DFT results

Compound & System & Theory & Remark & Result \\
\hline
a-Al2O3 (7.2 OH/nm²) & reaction O-[C3H7Cl2Si]* + MoCl5 → O-MoCl4* + [C3H7Cl2Si]Cl at a full inhibitor layer of trichloro(propyl)silane (bound by Si(nPr)Cl3 + H* → SiC3H7Cl2* + HCl; 2.7 per nm²), less one molecule per cell,, 1.11 nm² supercell, gas pressure 10 Pa & transition-state theory on r2SCAN+rVV10 & not checked against measurements; an unconfirmed saddle; one patch of a glass that a learned potential made; the slab has a lower form; with estimated vibrations & log10 of the prefactor of the reaction from the adsorbed state in s⁻¹ (400 °C) 13.2; log10 of the rate constant of the reaction from the adsorbed state in s⁻¹ (400 °C) 0.5 \\
amorphous Si3N4 with 4.3 NH2 and 4.3 NH per nm² & reaction Mo(CO)6 → Mo(CO)5* + CO at a full inhibitor layer of 2,2,6,6-tetramethyl-3,5-heptanedione (enol) (bound by Hthd + NH2* → C11H19O2* + NH3; 1.7 per nm²), 1.16 nm² cell, gas at 10 Pa & transition-state theory on r2SCAN+rVV10 & not checked against measurements; from a constrained structure, not a true saddle; its edge-sharing tetrahedra may be unusually reactive; one patch of a glass that a learned potential made; the slab has a lower form; with estimated vibrations & log10 of the prefactor of the reaction from the adsorbed state in s⁻¹ (250 °C) 12.2; log10 of the rate constant of the reaction from the adsorbed state in s⁻¹ (250 °C) -40.9 \\